DFT results

With RPBE//rev-vdW-DF2, we obtain for the reaction ZrCp2* + H* → Zr(Cp)* + CpH* on Al-terminated D023-ZrAl3(110) (remark: the path may rise further; only an estimate, as no saddle converged) an activation barrier from the separately adsorbed reactants of 0.99 eV.
With r2SCAN ΔSCF on r2SCAN+rVV10 geometries, we obtain for a C atom (in a molecule with no bond to the surface; bonded to 3 H and C; one of 3 alike) of intact adsorbed (2,4-dimethylpentadienyl)(ethylcyclopentadienyl)ruthenium on hydroxylated α-Al2O3(0001), with 15.3 bridging OH per nm² (coverage 0.73 per nm²) (remark: its lab check passed, but had no case like this) a core-level C 1s binding energy (from the vacuum level of the adsorbate-free surface, calibrated to one measured line) of 289.59 eV.
With DFT-PBEsol, we obtain for Mn grain-boundary diffusion in the Σ = 11 (332)[1-10] symmetric tilt GB of FCC Cu (remark: the same calculation in r2SCAN missed its lab check) an activation energy including any defect formation (along [1-10]) of 1.35 eV and an activation energy including any defect formation (along [11-3]) of 1.84 eV.
Calculations on a freestanding (101)-oriented ZrO₂ thin film 8 cation layers thick, cut from the ferroelectric orthorhombic Pca2_1 phase (polar axis along c, 1 H₂O adsorbed on each surface per 37 Å² cell) with r2SCAN+rVV10 (remark: not checked against measurements; it may have no barrier to the lower form; only metastable) yield a change from the bulk in the spacing between cation layers 3 and 4 (counted from the polarization's positive face) of -1.5 %, a change from the bulk in the spacing between cation layers 4 and 5 (counted from the polarization's positive face) of 2.3 %, a change from the bulk in the spacing between cation layers 5 and 6 (counted from the polarization's positive face) of 0.5 % and a change from the bulk in the spacing between cation layers 6 and 7 (counted from the polarization's positive face) of 4.7 %.
Calculations on the gas-phase ligand exchange Sn(CH3)4 + Si(CH3)3(N(CH3)2) → Sn(N(CH3)2)(CH3)3 + Si(CH3)4 with PW6B95-D3(BJ)//ωB97X-D3(BJ) (remark: not checked against measurements) yield an activation enthalpy at 298 K (from separated reactants, singlet path) of 196.8 kJ/mol.
With DFT-PBEsol, we obtain for the band of the antisymmetric C-H stretch of CH3 bonded to N (mixed with the symmetric C-H stretch of CH3 bonded to C; 2 modes per cell) at the reacting site before the step O-Hf(NEtMe)(OH)2* + H2O → O-Hf(OH)3* + HNEtMe (earlier: Hf(NEtMe)4 binds at O-H and loses NEtMe as HNEtMe, then H2O replaces the grafted group's NEtMe with OH, releasing HNEtMe (twice)) on (101)-oriented alpha-cristobalite SiO₂ with 4.9 Q3 Si-OH surface sites per nm² (1.6 nm² surface cell) (remark: not checked against measurements; rough, from few k-points) an infrared intensity (per cell, summed over both in-plane directions) of 23 km/mol.
With RPBE ΔSCF on r2SCAN+rVV10 geometries, we obtain for a surface Mo atom (bonded to O and 10 Mo, and to N of the adsorbate; 1.1 Å below the adsorbate-free surface's top heavy atom; one of 2 alike) beside reacted Zr(NEtMe)4 (split into C9H24N3Zr (on Mo and O) and C3H8N (on Mo)) on Mo(110)-(2×1)-O (θ = 1/2, 3-fold hollow sites) (θ = 0.55 nm⁻²) (remark: its lab check passed, but had no case like this; other products may be lower) a core-level Mo 3d5/2 binding energy (from the Fermi level, calibrated to one measured line) of 227.96 eV and a core-level Mo 3d5/2 binding-energy shift (relative to the substrate's own line) of 0.07 eV.
With DFT-PBEsol, we obtain for the band of the symmetric N-C stretch of CH3 bonded to N (3 modes per cell) at the reacting site after the step Si-H* + Hf(NMe2)4 → Si-Hf(NMe2)3* + HNMe2 on (2×1)-reconstructed Si₀.₅Ge₀.₅(100) surface with each dimer atom capped by a single H (1.2 nm² surface cell) (remark: one random arrangement of the alloy; the product may have lower forms) a mean length of the stretching bonds of 1.445 Å.
Calculations on the band of the C-H stretch of CH3 bonded to C (the higher in wavenumber of 2 such; one mode per cell) at the reacting site after the step O-H* + AlEt3 → O-AlEt2* + C2H6 on hydroxylated monoclinic HfO2(-111), with 2.3 terminal OH and 2.3 bridging OH per nm² (1.3 nm² cell) with r2SCAN+rVV10 (remark: the product may have lower forms) yield a mean length of the stretching bonds of 1.095 Å and a Cartesian force constant between the bond's two atoms (along the bond) of 29.2 eV/Å².
With DFT-HSE06, we obtain for substitutional Au on the Ge site in alpha-germanium selenide (space group Pnma) (remark: spin-orbit coupling matters here, and is left out; may be too deep; less sure for a partly filled d or f shell; a charge may not be stable) a transition level above valence band (-1/-3) of 1.26 eV and a transition level below conduction band (-1/-3) of 0.10 eV.
Calculations on the ligand transfer F* + HCOOH → HCOO* + HF, which hands HCOO to a top Sc atom (originally bonded to 5 F) on ScF3(100) at its fivefold site (1.62 nm² cell) with transition-state theory on RPBE//r2SCAN+rVV10 (remark: r2SCAN+rVV10 missed its lab check on barriers; a lower path may exist) yield a log10 of the rate of crossing the barrier in s⁻¹ (from the gas at 1 Torr, per free site, 350 °C) of -8.1, a log10 of the rate constant of crossing the barrier in s⁻¹ (from the adsorbed state, 150 °C) of -10.3, a log10 of the rate constant of crossing the barrier in s⁻¹ (from the adsorbed state, 250 °C) of -5.9 and a log10 of the rate constant of crossing the barrier in s⁻¹ (from the adsorbed state, 350 °C) of -3.0.
Calculations on a near-interfacial O vacancy in the Al₂O₃/InAs(001) heterostructure (In-terminated substrate) (0.4 Å into the amorphous Al2O3 from interface 1, the upper cation-terminated (001) face of InAs against Al2O3, total charge 0, reaction: the O vacancy + H2 → 2 H on its cations) with DFT-HSE06 (remark: one path at one site in one model; the H2 is bound to the site; an end point may not be fully relaxed; may include a change elsewhere in the stack; the reactants have a lower arrangement; not checked against measurements) yield a forward barrier of 0.15 eV and a reaction energy (final less initial state) of -0.82 eV.
Calculations on a complex of the In vacancy and substitutional Mg on the In site in c-indium oxide (6-fold O-coordinated In site (mean distance 2.18 Å) and 6-fold O-coordinated In site (mean distance 2.19 Å), total magnetic moment 0 μB for q = -2 and 1 μB for q = -3, metastable configuration for q = -2) with DFT-HSE06 (remark: one charge is never the lowest (negative U); a lower electronic state was found; the pair isn't bound at some charges; from an extrapolated curve; such values missed their lab check) yield a relaxation energy (charge -3, from the geometry of charge -2) of 4.14 eV.
Calculations on a surface W atom (bonded to 10 W, and to O of the adsorbate; 0.2 Å above the adsorbate-free surface's top heavy atom) beside intact adsorbed benzaldehyde on pristine W(110) (θ = 0.88 nm⁻²) with RPBE ΔSCF on r2SCAN+rVV10 geometries (remark: its lab check passed, but had no case like this) yield a core-level W 4f7/2 binding energy (from the Fermi level, calibrated to one measured line) of 31.67 eV and a core-level W 4f7/2 binding-energy shift (relative to the substrate's own line) of 0.28 eV.
Calculations on the reaction Zr(CH3)2* + H* → Zr(CH3)* + CH4* on Si-terminated ZrSi2(021) (axes c < a < b) with r2SCAN+rVV10//rev-vdW-DF2 (remark: the same calculation in rev-vdW-DF2 missed its lab check; the saddle is only one stage's, and another may be higher; DFT didn't follow the whole path) yield an activation barrier from the separately adsorbed reactants of 1.19 eV.
With LAK on r2SCAN geometries, we obtain for an O atom (bonded to 2 In and 2 Zn; 2.46 Å from the defect) at an O vacancy (charge +2; the missing O was bonded to 2 In and 2 Zn; nearest metals Zn at 1.7 Å, In at 2.2 Å, In at 2.3 Å, Zn at 2.9 Å and Zn at 3.2 Å) in amorphous In-Zn oxide (In:Zn = 1:2) (remark: such values missed their lab check; a learned potential made the glass) a quadrupole coupling C_Q of ¹⁷O of 2.68 MHz.
Calculations on the gas-phase insertion Pt(MeCp)(CH3)3 + GeH2 → Pt(GeH2CH3)(MeCp)(CH3)2 with ωB97X-D3(BJ) yield a Pt-C distance (broken bond, in the product) of 3.56 Å, a Pt-C Mayer bond order (broken bond, in the product) of 0.00, a Pt-Ge distance (new bond in the product) of 2.37 Å, a Pt-Ge Mayer bond order (new bond in the product) of 0.85, a Ge-C distance (new bond in the product) of 1.96 Å and a Ge-C Mayer bond order (new bond in the product) of 1.06.
With rev-vdW-DF2, we obtain for the reaction SiH2I2* → SiH2I* + I* on Ni-terminated δ-Ni2Si(100) (axes b < a < c) precovered with 5.7 Cl per nm² (1.05 nm² cell) (remark: not checked against measurements; an adsorbed state may be short-lived; it may split as it lands) a reaction energy (each species adsorbed separately) of -1.25 eV.
With DFT-r2SCAN, we obtain for an In atom (bonded to 6 O; 3.46 Å from the defect) at an O vacancy holding one H (charge +1; as H on metal; the missing O was bonded to 3 Ga; nearest metals Ga at 2.0 Å, Ga at 2.1 Å, Ga at 2.2 Å, In at 3.5 Å and In at 3.7 Å) in amorphous indium-gallium oxide (1:5 In:Ga) (remark: not checked against measurements; a learned potential made the glass; without the cell's charged background, about 0.2 eV higher per unit of positive charge; with the core hole its sign may differ) an initial-state In 1s binding-energy shift (relative to its element's mean in the defect-free film) of 0.18 eV and an initial-state In 1s binding-energy shift (relative to the same atom without the defect) of -0.07 eV.
Calculations on a shorted FeCAP made of (111)-oriented Pca21 HfO₂ and Ru(0001) electrodes (6 cation planes thick, hcp Ru strained to fit the film, abrupt single-domain model, polarization counted from cubic fluorite, with 1/2 O added and 1/2 H added for each outermost cation at its top interface, polarized away from the top interface) with r2SCAN+rVV10 (remark: not checked against measurements) yield a shift of the top interface's electron barrier from the stoichiometric interface's of 0.44 eV.
With RPBE on r2SCAN+rVV10 geometries, we obtain for (001)-oriented polar orthorhombic Hf₀.₅Zr₀.₅O₂ (space group Pca2_1) between short-circuited titanium-terminated TiN(111) electrodes (8 cation planes thick, ordered alloy, rock-salt TiN strained to fit the film, single domain, polarization counted from cubic fluorite, with Ge in place of all the outermost cations at its top interface, polarized toward the top interface) (remark: not checked against measurements; an interface reacted) an out-of-plane electric field in the film (negative if it opposes the polarization) of 3.9 MV/cm.
With r2SCAN+rVV10, we obtain for substitutional Cu on the Ge site in cristobalite-like germanium diselenide (space group I-42d) a Bader charge of the Cu atom (defect charge +2) of 0.53 e, a Bader charge of the Cu atom (defect charge -2) of 0.51 e and a Bader charge of the Cu atom (defect charge -3) of 0.40 e.
With DD-RSH-CAM, we obtain for Ru in an interstitial position in Al₇BN₈ (space group Cm) (ordered phase of the alloy) a distance from the Ru atom to its nearest neighbour, N (charge +4) of 2.01 Å, a distance from the Ru atom to its nearest neighbour, N (charge +3) of 1.99 Å, a distance from the Ru atom to its nearest neighbour, N (charge +2) of 2.10 Å, a distance from the Ru atom to its nearest neighbour, B (charge 0) of 1.80 Å, a distance from the Ru atom to its nearest neighbour, B (charge -1) of 1.83 Å and a distance from the Ru atom to its nearest neighbour, B (charge -2) of 1.85 Å.
With DFT-HSE06, we obtain for a complex of substitutional Zn on the Al site and substitutional Be on the Al site in wurtzite aluminum nitride (space group P6₃mc) (charge +1, spin 3/2, about Cs symmetry, nucleus: Zn with 4 N at 1.91 to 2.17 Å, part of the defect, 5.13 Å from the atom with the most spin) (remark: a lower, rearranged state exists; a state with opposed spins is lower; the ground state is unsure) a quadrupole coupling eQVzz/h of ⁶⁷Zn of -45.0 MHz, a field-gradient asymmetry η of 0.59, a net spin on the atom (in its Voronoi cell) of 0.103 electrons, a net s spin on the atom (in its PAW sphere) of -0.030 electrons, a net p spin on the atom (in its PAW sphere) of 0.053 electrons and a net d spin on the atom (in its PAW sphere) of 0.090 electrons.
With PBEsol on r2SCAN+rVV10 geometries, we obtain for a shorted capacitor of polar (Pca21) Hf0.5Zr0.5O2 (001) between Pd(111) electrodes (8 cation planes thick, ordered alloy, fcc Pd strained to fit the film, abrupt single-domain model, polarization counted from cubic fluorite) (remark: the same calculation in HSE06 missed its lab check; the electrode is strained by up to 5.4%) an electron barrier (interface that the polarization points away from) of 2.06 eV, an electron barrier (interface that the polarization points toward) of 2.69 eV, a hole barrier (interface that the polarization points away from) of 1.98 eV and a hole barrier (interface that the polarization points toward) of 1.35 eV.
With DFT-r2SCAN, we obtain for vacancy-mediated Ir diffusion in NbSi₂ (niobium disilicide) (space group P6₂22) (substituting for Nb, as a complex with a vacant Nb site) (remark: not checked against measurements) a solute-vacancy binding energy (positive if they attract) of 0.49 eV.
With ωB97M-V/C-PCM//B3LYP-D4, we obtain for the aqueous reaction CH3C(O)OOH + GeF(OH)(GeH3)2 → CH3COOH + GeF(OH)(GeH3)(OGeH3) (undissociated molecules at 1 mol/L in pure water, no explicit solvent) (remark: checked against only a few measurements) a Gibbs energy of reaction at 25 °C of -372.9 kJ/mol.
Calculations on cyclo[C(CH₂)CHCHCHCH]* → cyclo[C(CH)CHCHCHCH]* + H* on Ir(100) with r2SCAN+rVV10//rev-vdW-DF2 (remark: not checked against measurements) yield a reaction energy (each species adsorbed separately) of 0.04 eV.
With DFT-PBEsol, we obtain for Ta on the Ni sublattice at the Σ9 (221)[1-10] symmetric tilt GB of CsCl-ordered NiAl (solute concentration at the boundary of 1 atom/0.74 nm²) (remark: not checked against measurements; may depend strongly on the coverage; the cut leaves faces that lie above the crystal's plain ones) a Rice-Wang change in the work of separation per solute atom (negative if embrittling) (solute left where the cleavage finds it) of 0.29 eV.
Calculations on the gas-phase dissociative electron attachment e⁻ + MnCp(CO)2(CNMe) → MnCp(CO)2 + CNMe⁻ (as loosely held pieces) (CNMe: methyl isocyanide) with PBE0-D3(BJ)//ωB97X-D3(BJ) (remark: not checked against measurements; the double hybrid and the other functionals disagree; a ground state's spin is unsure) yield a thermochemical threshold energy at 0 K of 2.30 eV.
With DFT-r2SCAN, we obtain for the (101) surface of BaTiO₃ (barium titanate) (space group P4mm) (tetragonal perovskite structure, 17.2 Å slab, relaxed in the 1×1 cell, cut between atomic planes 0.05 Å apart, with O outermost on both sides, on one of the slab's two faces, for the Ti atom 1.23 Å below the outermost atom) (remark: in r2SCAN the structure is unstable, or nearly so, even before it's strained; may depend on the slab's thickness) an outward displacement from the bulk site (the lower of its 2 distinct values) of -0.14 Å, an outward displacement from the bulk site (the higher of its 2 distinct values) of -0.03 Å, a lateral displacement from the bulk site (the lower of its 2 distinct values) of 0.03 Å, a lateral displacement from the bulk site (the higher of its 2 distinct values) of 0.34 Å, a Bader charge of 2.17 e and a shortest Ti-O distance (the lower of its 2 distinct values) of 1.732 Å.
Calculations on an O atom (bonded to 1 Ga and 2 Zn; 3.63 Å from the defect) at an O vacancy with one H 2.8 Å away (charge -1; as H on metal; the missing O was bonded to 3 In; the metals nearest to the vacant site are In at 1.9 Å, In at 2.0 Å, In at 2.5 Å, In at 3.1 Å and In at 3.2 Å) in amorphous multicomponent oxide with In, Ga and Zn cations in a mole ratio of 4:2:3 with DFT-r2SCAN (remark: not checked against measurements; a learned potential made the glass; metals trap two of the electrons, and in HSE06 such forms are almost never as stable as charge +1; without the cell's charged background, about 0.2 eV higher per unit of positive charge; with the core hole its sign may differ) yield an initial-state O 1s binding-energy shift (relative to its element's mean in the defect-free film) of -0.30 eV and an initial-state O 1s binding-energy shift (relative to the same atom without the defect) of -0.12 eV.